According to HSE06 + SOC, the Zn0.5Hg0.5S/Ge interface grown on Ge(110) has an E_v(first layer) - E_v(second layer) of -1.49 eV, a calculated band gap of the first layer of 1.57 eV and a calculated band gap of the second layer of 0.716 eV.

At the HSE06 + SOC level, the GaSb/CdSe interface grown on GaSb(110) shows an E_v(first layer) - E_v(second layer) of 1.47 eV, a calculated band gap of the first layer of 0.593 eV and a calculated band gap of the second layer of 1.39 eV.

At the a dielectric-dependent hybrid + SOC level, KTaO3/Ba0.5Pb0.5TiO3 on KTaO3(001) shows an E_v(first layer) - E_v(second layer) of -0.966 eV, a calculated band gap of the first layer of 3.77 eV and a calculated band gap of the second layer of 2.58 eV.

At the HSE06 + SOC level, the Al0.6875Ga0.3125P0.625Sb0.375/AlAs interface grown on GaAs(110) shows an E_v(first layer) - E_v(second layer) of 0.588 eV, a calculated band gap of the first layer of 1.33 eV and a calculated band gap of the second layer of 1.97 eV.

According to HSE06 + SOC, AlAs0.5625Sb0.4375/Zn0.125Mg0.875S0.625Te0.375 on InP(110) has an E_v(first layer) - E_v(second layer) of 1.09 eV, a calculated band gap of the first layer of 1.56 eV and a calculated band gap of the second layer of 2.61 eV.

At the HSE06 + SOC level, Al0.1875Ga0.8125N/Al0.8125Ga0.1875N on Al0.1875Ga0.8125N(0001) (remark: this method failed a lab check: barrier for holes) shows an E_v(first layer) - E_v(second layer) of 0.348 eV.

According to HSE06 + SOC, the Ge/Si0.5625Ge0.3125Sn0.125 interface grown on Ge(001) has an E_v(first layer) - E_v(second layer) of 0.283 eV, a calculated band gap of the first layer of 0.716 eV and a calculated band gap of the second layer of 0.767 eV.

According to HSE06 + SOC, the Zn0.875Mg0.125O/Zn0.9375Cd0.0625O interface grown on GaN(0001) (remark: this method failed a lab check: barrier for holes) has an E_v(first layer) - E_v(second layer) of -0.129 eV.

According to a dielectric-dependent hybrid + SOC, NaNbO3/NaSbO3 on NaNbO3(001) has an E_v(first layer) - E_v(second layer) of 0.619 eV, a calculated band gap of the first layer of 3.53 eV and a calculated band gap of the second layer of 3.48 eV.

According to HSE06 + SOC, Al0.75Ga0.25N/In0.125Al0.875N on Al0.875Ga0.125N(10−10) (remark: this method failed a lab check: barrier for holes) has an E_v(first layer) - E_v(second layer) of -0.0159 eV.

According to HSE06 + SOC, Ge/Al0.0625Ga0.9375As0.5P0.5 on GaAs(110) has an E_v(first layer) - E_v(second layer) of 0.784 eV, a calculated band gap of the first layer of 0.711 eV and a calculated band gap of the second layer of 1.69 eV.

At the HSE06 + SOC level, Si0.09375Ge0.90625/Cd0.25Mg0.75S0.75Se0.25 on GaAs(110) shows an E_v(first layer) - E_v(second layer) of 2.49 eV, a calculated band gap of the first layer of 0.745 eV and a calculated band gap of the second layer of 3.32 eV.

At the a dielectric-dependent hybrid + SOC level, the β-Al0.25In0.25Ga1.5O3/β-Al0.25In0.5Ga1.25O3 interface grown on β-Al0.25In0.5Ga1.25O3(010) (remark: this method failed a lab check: barrier for holes) shows an E_v(first layer) - E_v(second layer) of -0.0766 eV.

According to HSE06 + SOC, the Ga0.9375Al0.0625N/GaN interface grown on AlN(0001) (remark: this method failed a lab check: barrier for holes) has an E_v(first layer) - E_v(second layer) of -0.0565 eV.

At the a dielectric-dependent hybrid + SOC level, the β-Ga1.75Al0.25O3/β-In0.25Al0.75GaO3 interface grown on β-Al0.75Ga1.25O3(001) (remark: this method failed a lab check: barrier for holes) shows an E_v(first layer) - E_v(second layer) of 0.00131 eV.

At the a dielectric-dependent hybrid + SOC level, the PbTi0.75Sn0.25O3/CaHfO3 interface grown on SrTiO3(001) shows an E_v(first layer) - E_v(second layer) of 1.38 eV, a calculated band gap of the first layer of 2.54 eV and a calculated band gap of the second layer of 6.71 eV.

According to a dielectric-dependent hybrid + SOC, the KTaO3/Pb0.5Ca0.5SnO3 interface grown on SrTiO3(001) has an E_v(first layer) - E_v(second layer) of -1.07 eV, a calculated band gap of the first layer of 3.85 eV and a calculated band gap of the second layer of 3.51 eV.

According to a dielectric-dependent hybrid + SOC, the BaSnO3/BaGe0.5Sn0.5O3 interface grown on PbHf0.25Sn0.75O3(001) has an E_v(first layer) - E_v(second layer) of -0.438 eV, a calculated band gap of the first layer of 3.28 eV and a calculated band gap of the second layer of 1.74 eV.

According to HSE06 + SOC, the ZnO/Zn0.75Mg0.25O interface grown on GaN(0001) (remark: this method failed a lab check: barrier for holes) has an E_v(first layer) - E_v(second layer) of 0.225 eV.

According to a dielectric-dependent hybrid + SOC, the Na0.5K0.5SbO3/KNbO3 interface grown on SrTiO3(001) has an E_v(first layer) - E_v(second layer) of -0.554 eV, a calculated band gap of the first layer of 2.54 eV and a calculated band gap of the second layer of 2.98 eV.

At the a dielectric-dependent hybrid + SOC level, the PbTiO3/Na0.5K0.5NbO3 interface grown on KSbO3(001) shows an E_v(first layer) - E_v(second layer) of 1.01 eV, a calculated band gap of the first layer of 2.42 eV and a calculated band gap of the second layer of 3.01 eV.

At the a dielectric-dependent hybrid + SOC level, the Pb0.5Ba0.5TiO3/Na0.5K0.5NbO3 interface grown on KSbO3(001) shows an E_v(first layer) - E_v(second layer) of 0.796 eV, a calculated band gap of the first layer of 2.55 eV and a calculated band gap of the second layer of 3.01 eV.

According to HSE06 + SOC, the Ge/AlP0.375As0.625 interface grown on Ge(110) has an E_v(first layer) - E_v(second layer) of 1.38 eV, a calculated band gap of the first layer of 0.716 eV and a calculated band gap of the second layer of 1.99 eV.

At the a dielectric-dependent hybrid + SOC level, the β-AlGaO3/β-Al1.25In0.25Ga0.5O3 interface grown on β-Ga2O3(010) (remark: this method failed a lab check: barrier for holes) shows an E_v(first layer) - E_v(second layer) of 0.118 eV.

At the a dielectric-dependent hybrid + SOC level, the β-AlGa0.75In0.25O3/β-Ga1.5Al0.5O3 interface grown on β-Ga1.5Al0.5O3(−201) (remark: this method failed a lab check: barrier for holes) shows an E_v(first layer) - E_v(second layer) of 0.0288 eV.

At the a dielectric-dependent hybrid + SOC level, the K0.5Na0.5Ta0.5Nb0.5O3/La0.5Bi0.5Ga0.25Sc0.75O3 interface grown on SrTiO3(001) shows an E_v(first layer) - E_v(second layer) of -1.08 eV, a calculated band gap of the first layer of 3.52 eV and a calculated band gap of the second layer of 3.71 eV.

According to a dielectric-dependent hybrid + SOC, the β-In0.5Al1.5O3/β-In0.5Al0.5GaO3 interface grown on β-Al0.75In0.25GaO3(−201) (remark: this method failed a lab check: barrier for holes) has an E_v(first layer) - E_v(second layer) of -0.452 eV.

At the a dielectric-dependent hybrid + SOC level, the BaTi0.25Hf0.75O3/LaLu0.5Al0.5O3 interface grown on PrScO3(001) shows an E_v(first layer) - E_v(second layer) of -0.411 eV, a calculated band gap of the first layer of 4.53 eV and a calculated band gap of the second layer of 6.42 eV.

According to HSE06 + SOC, the Cd0.8125Zn0.1875S/Al0.8125In0.1875As interface grown on InP(110) has an E_v(first layer) - E_v(second layer) of -1.15 eV, a calculated band gap of the first layer of 2.09 eV and a calculated band gap of the second layer of 1.78 eV.

According to HSE06 + SOC, the Hg0.25Mg0.75S0.875Te0.125/GaAs0.25P0.375Sb0.375 interface grown on InP(110) has an E_v(first layer) - E_v(second layer) of -1.44 eV, a calculated band gap of the first layer of 2.18 eV and a calculated band gap of the second layer of 0.711 eV.

At the a dielectric-dependent hybrid + SOC level, the BaSnO3/SrSn0.5Zr0.5O3 interface grown on BaSnO3(001) shows an E_v(first layer) - E_v(second layer) of 0.0698 eV, a calculated band gap of the first layer of 3.03 eV and a calculated band gap of the second layer of 6.46 eV.

According to a dielectric-dependent hybrid + SOC, BaTiO3/BaSnO3 on PrScO3(001) has an E_v(first layer) - E_v(second layer) of 0.911 eV, a calculated band gap of the first layer of 3.13 eV and a calculated band gap of the second layer of 3.55 eV.